Simulation summary

Crystal; System; Theory; Remark; Result
reaction CoCp(CO)2* → CoCp(CO)* + CO* on Si-terminated CoSi2(111) precovered with 6.1 Co per nm²; slab cell with a surface area of 1.49 nm²; harmonic transition-state theory on rev-vdW-DF2; "this method missed its lab check on clean surfaces' barriers; may be too fast, as any rise to the separated fragments isn't counted"; log10 of the reactive sticking probability at 300 °C 0.0
reaction Rh(EtCp)(CO)2* → Rh(EtCp)(CO)* + CO* on Rh(111) precovered with 7.6 CO per nm²; slab cell with a surface area of 1.57 nm²; harmonic transition-state theory on rev-vdW-DF2; "this method missed its lab check on clean surfaces' barriers; any barrier to entering the layer is left out; may be too fast, as any rise to the separated fragments isn't counted"; base-10 logarithm of the reaction probability per incident gas molecule at 300 °C, if not blocked by the layer 0.0
the reaction CH3CH2I* → CH3CHI* + H* on Ir(111) precovered with 2.9 CH2CHCH2 per nm²; 1.03 nm² cell; harmonic transition-state theory on RPBE//rev-vdW-DF2; "the layer rearranges into a higher form than its reference, and a lower one may exist; any barrier to entering the layer is left out"; base-10 logarithm of the reaction probability per incident gas molecule at 300 °C, if not blocked by the layer -23.0
the reaction HCOOH* → HCO* + OH* on Mo(321) precovered with 1.2 PhEt per nm²; 1.67 nm² cell, PhEt: ethylbenzene; harmonic transition-state theory on r2SCAN+rVV10//rev-vdW-DF2; "the same calculation in rev-vdW-DF2 missed its lab check on clean surfaces' barriers; any barrier to entering the layer is left out"; base-10 logarithm of the reaction probability per incident gas molecule at 300 °C, if not blocked by the layer 0.0
reaction Ru(CH2CHCHCH2)(PhEt)* → Ru(PhEt)* + CH2CHCHCH2* on Ru(0001) precovered with 7.5 CO per nm²; 1.59 nm² cell, PhEt: ethylbenzene; harmonic transition-state theory on RPBE//rev-vdW-DF2; "a lower path may have been missed; only an estimate, as no saddle converged; may be too fast, as any rise to the separated fragments isn't counted"; base-10 logarithm of the reaction probability per incident gas molecule at 300 °C, if not blocked by the layer -34.5
F loss from WO₂F₂* to give WO₂F* and F* on the Si-terminated (112) facet of tetragonal-phase WSi₂ already carrying 4.8 O adatoms per nm²; slab cell with a surface area of 1.24 nm²; harmonic transition-state theory on rev-vdW-DF2; "this method missed its lab check on clean surfaces' barriers; the barrier may be too high, as the path starts above the reactants' lowest state; the saddle has no imaginary mode on a rigid slab; the surface itself rearranges; any barrier to entering the layer is left out"; base-10 logarithm of the reaction probability per incident gas molecule at 300 °C, if not blocked by the layer 0.0
reaction Ti(N(CH3)2)2Cl2* → Ti(N(CH3)2)Cl2* + N(CH3)2* on Al-terminated γ-TiAl(110) precovered with 17.5 Al per nm²; slab cell with a surface area of 1.37 nm²; harmonic transition-state theory on RPBE//rev-vdW-DF2; may be too fast, as any rise to the separated fragments isn't counted; log10 of the reactive sticking probability at 300 °C -14.5
the reaction Pt(CH3)3(Cp)* → Pt(CH2)(CH3)2(Cp)* + H* on Si-terminated PtSi(011) (axes b < a < c) precovered with 3.8 N(CH3)2 per nm²; 1.58 nm² cell; harmonic transition-state theory on RPBE//rev-vdW-DF2; may be too fast, as any rise to the separated fragments isn't counted; base-10 logarithm of the reaction probability per incident gas molecule at 300 °C, if not blocked by the layer -27.1
reaction Ni(CH2CHCH2)(Cp)* → Ni(Cp)* + CH2CHCH2* on Si-terminated NiSi2(111) precovered with 5.2 I per nm²; slab cell with a surface area of 1.15 nm²; harmonic transition-state theory on optB88-vdW//rev-vdW-DF2; "the same calculation in rev-vdW-DF2 missed its lab check on clean surfaces' barriers; any barrier to entering the layer is left out; may be too fast, as any rise to the separated fragments isn't counted"; base-10 logarithm of the reaction probability per incident gas molecule at 300 °C, if not blocked by the layer -0.6
the reaction TiCl4* → TiCl3* + Cl* on Si-terminated C54-TiSi2(111) precovered with 17.6 H per nm²; 1.36 nm² cell; harmonic transition-state theory on optB88-vdW//rev-vdW-DF2; "the same calculation in rev-vdW-DF2 missed its lab check on clean surfaces' barriers; the layer has a lower arrangement that the search missed; the barrier may be too high, as the path starts above the reactants' lowest state; the surface itself rearranges; the search may have missed a lower arrangement of the layer; may include a further rebuilding of the surface; may be too fast, as any rise to the separated fragments isn't counted"; base-10 logarithm of the reaction probability per incident gas molecule at 300 °C, if not blocked by the layer -6.2
Co(CO)₃(NO)* ⟶ Co(CO)₃* + NO* on Co/Si-terminated CoSi(100) with an I areal density of 4.3 atoms per nm²; slab cell with a surface area of 1.17 nm²; harmonic transition-state theory on r2SCAN+rVV10//rev-vdW-DF2; "the same calculation in rev-vdW-DF2 missed its lab check on clean surfaces' barriers; any barrier to entering the layer is left out; the slab's lower magnetic state isn't used; may be too fast, as any rise to the separated fragments isn't counted"; base-10 logarithm of the reaction probability per incident gas molecule at 300 °C, if not blocked by the layer 0.0
the reaction Si3H8* → SiH3SiH2SiH2* + H* on Si-terminated tetragonal MoSi2(112) precovered with 4.0 PF3 per nm²; 1.24 nm² cell; harmonic transition-state theory on rev-vdW-DF2; "this method missed its lab check on clean surfaces' barriers; the layer has a lower arrangement that the search missed; the surface itself rearranges; counts from the reactant's rearranged layer; the top may be too high, as its layer is in a higher form than the reactant's; the search may have missed a lower arrangement of the layer"; base-10 logarithm of the reaction probability per incident gas molecule at 300 °C, if not blocked by the layer -4.0
reaction Al(CH3)2Cl* → Al(CH3)Cl* + CH3* on Al/Ni-terminated NiAl(110) precovered with 3.0 Me-amd per nm²; 1.64 nm² cell, Me-amd: N,N'-dimethylacetamidinate; harmonic transition-state theory on r2SCAN+rVV10//rev-vdW-DF2; "the same calculation in rev-vdW-DF2 missed its lab check on clean surfaces' barriers; any barrier to entering the layer is left out; may be too fast, as any rise to the separated fragments isn't counted"; base-10 logarithm of the reaction probability per incident gas molecule at 300 °C, if not blocked by the layer -5.5
the reaction SiH3CH3* → SiH2CH3* + H* on Si-terminated TaSi2(10-12) precovered with 7.9 CH3 per nm²; 1.53 nm² cell; harmonic transition-state theory on optB88-vdW//rev-vdW-DF2; "the same calculation in rev-vdW-DF2 missed its lab check on clean surfaces' barriers; the layer has a lower arrangement that the search missed; the surface itself rearranges; counts from the reactant's rearranged layer; the top may be too high, as its layer is in a higher form than the reactant's; only an estimate, as no saddle converged"; base-10 logarithm of the reaction probability per incident gas molecule at 300 °C, if not blocked by the layer -5.5
Ni(PF₃)₄* ⟶ Ni(PF₃)₃* + PF₃* on Ni/Si-terminated NiSi(111) with an H areal density of 2.6 atoms per nm²; slab cell with a surface area of 1.54 nm²; harmonic transition-state theory on RPBE//rev-vdW-DF2; may be too fast, as any rise to the separated fragments isn't counted; base-10 logarithm of the reaction probability per incident gas molecule at 300 °C, if not blocked by the layer -17.7